Computed values

surface-bound CH3Br on (10-11)-oriented hexagonal MoSi2 with silicon termination / detailed balance with unit sticking on optB88-vdW//rev-vdW-DF2 (remark: the same calculation in rev-vdW-DF2 missed its lab check on binding energies) / log10 of the desorption rate constant in s⁻¹ at 200 °C 10.2 / log10 of the desorption rate constant in s⁻¹ at 300 °C 10.9 / log10 of the desorption rate constant in s⁻¹ at 400 °C 11.3
Si-terminated C49-TiSi2(021) slab (cell edges a < c < b) with adsorbed HCN / detailed balance with unit sticking on rev-vdW-DF2 (remark: this method missed its lab check on binding energies) / log10 of the desorption rate constant in s⁻¹ at 200 °C -3.2 / log10 of the desorption rate constant in s⁻¹ at 300 °C 0.4 / log10 of the desorption rate constant in s⁻¹ at 400 °C 2.9
SiCl3OC(CH3)(CHC(CH3)(O)) adsorbed on Ru/Si-terminated CsCl-type RuSi(110) / detailed balance with unit sticking on optB88-vdW//rev-vdW-DF2 (remark: the same calculation in rev-vdW-DF2 missed its lab check on binding energies; a lower, chelated state may have been missed) / log10 of the desorption rate constant in s⁻¹ at 200 °C 6.0 / log10 of the desorption rate constant in s⁻¹ at 300 °C 8.4 / log10 of the desorption rate constant in s⁻¹ at 400 °C 10.0
CH3F adsorbed on Al-terminated Al3Ti(110) / detailed balance with unit sticking on r2SCAN+rVV10//rev-vdW-DF2 (remark: the same calculation in rev-vdW-DF2 missed its lab check on binding energies) / log10 of the desorption rate constant in s⁻¹ at 200 °C 11.9 / log10 of the desorption rate constant in s⁻¹ at 300 °C 12.2 / log10 of the desorption rate constant in s⁻¹ at 400 °C 12.4
adsorbed cyclic C(CH2CH3)(SiH3)CHCHCHCH on the NiSi(111) surface exposing both Ni and Si / detailed balance with unit sticking on optB88-vdW//rev-vdW-DF2 (remark: the same calculation in rev-vdW-DF2 missed its lab check on binding energies; some starts fell apart, so it may be short-lived) / log10 of the desorption rate constant in s⁻¹ at 200 °C 1.7 / log10 of the desorption rate constant in s⁻¹ at 300 °C 4.8 / log10 of the desorption rate constant in s⁻¹ at 400 °C 7.0
O2 adsorbed on Al-terminated RuAl(100) / detailed balance with unit sticking on rev-vdW-DF2 (remark: this method missed its lab check on binding energies) / log10 of the desorption rate constant in s⁻¹ at 200 °C -19.9 / log10 of the desorption rate constant in s⁻¹ at 300 °C -13.7 / log10 of the desorption rate constant in s⁻¹ at 400 °C -9.3
molybdenum acetylacetonate complex Mo(acac)3 adsorbed on Mo(110), acac: acetylacetonate / detailed balance with unit sticking on RPBE//rev-vdW-DF2 (remark: the same calculation in rev-vdW-DF2 missed its lab check on binding energies) / log10 of the desorption rate constant in s⁻¹ at 200 °C 1.3 / log10 of the desorption rate constant in s⁻¹ at 300 °C 5.4 / log10 of the desorption rate constant in s⁻¹ at 400 °C 8.1
SiI3N(CH3)2 adsorbate on the Si termination of TiSi(210) (axis convention b < c < a) / detailed balance with unit sticking on r2SCAN+rVV10//rev-vdW-DF2 (remark: the same calculation in rev-vdW-DF2 missed its lab check on binding energies) / log10 of the desorption rate constant in s⁻¹ at 200 °C 4.9 / log10 of the desorption rate constant in s⁻¹ at 300 °C 7.2 / log10 of the desorption rate constant in s⁻¹ at 400 °C 8.8
AlI* on Al/Ir-terminated IrAl(110) / detailed balance with unit sticking on RPBE//rev-vdW-DF2 (remark: the same calculation in rev-vdW-DF2 missed its lab check on binding energies) / log10 of the desorption rate constant in s⁻¹ at 200 °C -14.8 / log10 of the desorption rate constant in s⁻¹ at 300 °C -9.4 / log10 of the desorption rate constant in s⁻¹ at 400 °C -5.6
Ir(111) with adsorbed NH3 / detailed balance with unit sticking on RPBE//rev-vdW-DF2 (remark: the same calculation in rev-vdW-DF2 missed its lab check on binding energies) / log10 of the desorption rate constant in s⁻¹ at 200 °C 8.8 / log10 of the desorption rate constant in s⁻¹ at 300 °C 9.9 / log10 of the desorption rate constant in s⁻¹ at 400 °C 10.7
NH3 adsorbed on Co/Si-terminated CoSi2(110) / detailed balance with unit sticking on optB88-vdW//rev-vdW-DF2 (remark: the same calculation in rev-vdW-DF2 missed its lab check on binding energies) / log10 of the desorption rate constant in s⁻¹ at 200 °C 5.3 / log10 of the desorption rate constant in s⁻¹ at 300 °C 7.0 / log10 of the desorption rate constant in s⁻¹ at 400 °C 8.2
Rh(111) with adsorbed CH2CHCHCH2 / detailed balance with unit sticking on RPBE//rev-vdW-DF2 (remark: the same calculation in rev-vdW-DF2 missed its lab check on binding energies) / log10 of the desorption rate constant in s⁻¹ at 200 °C 8.0 / log10 of the desorption rate constant in s⁻¹ at 300 °C 9.7 / log10 of the desorption rate constant in s⁻¹ at 400 °C 10.9
SiCl3F adsorbed on the Si-terminated Mo3Si(110) surface / detailed balance with unit sticking on rev-vdW-DF2 (remark: this method missed its lab check on binding energies) / log10 of the desorption rate constant in s⁻¹ at 200 °C 12.3 / log10 of the desorption rate constant in s⁻¹ at 300 °C 12.9 / log10 of the desorption rate constant in s⁻¹ at 400 °C 13.2
Ru(0001) slab with adsorbed atomic Zn / detailed balance with unit sticking on r2SCAN+rVV10//rev-vdW-DF2 (remark: the same calculation in rev-vdW-DF2 missed its lab check on binding energies) / log10 of the desorption rate constant in s⁻¹ at 200 °C -7.8 / log10 of the desorption rate constant in s⁻¹ at 300 °C -4.1 / log10 of the desorption rate constant in s⁻¹ at 400 °C -1.4
PF3* on Co/Si-terminated CoSi(100) / detailed balance with unit sticking on optB88-vdW//rev-vdW-DF2 (remark: the same calculation in rev-vdW-DF2 missed its lab check on binding energies) / log10 of the desorption rate constant in s⁻¹ at 200 °C -2.1 / log10 of the desorption rate constant in s⁻¹ at 300 °C 1.1 / log10 of the desorption rate constant in s⁻¹ at 400 °C 3.3
HN(CH3)2* on Al/Ni-terminated NiAl(110) / detailed balance with unit sticking on optB88-vdW//rev-vdW-DF2 (remark: the same calculation in rev-vdW-DF2 missed its lab check on binding energies) / log10 of the desorption rate constant in s⁻¹ at 200 °C 5.5 / log10 of the desorption rate constant in s⁻¹ at 300 °C 7.5 / log10 of the desorption rate constant in s⁻¹ at 400 °C 8.8